First-principles data

[TeO<sub>2</sub>(C<sub>2</sub>H<sub>4</sub>NO<sub>2</sub>)(OH)<sub>3</sub>]2- (solvent: water), octahedral, singlet, ligand bound by 1 amine N; ligand, in any protonation state: glycinate
functional: ωB97M-V/SMD//B3LYP-D4 with no outer waters
IAO charge on Te: 2.71 e
IAO charge of glycinate: -0.65 e
average net charge per OH⁻ ligand from IAO population analysis: -0.56 e
⟨q<sub>IAO</sub>(O<sub>oxo</sub>)⟩: -1.2 e
most positive H atomic charge (IAO): 0.396 e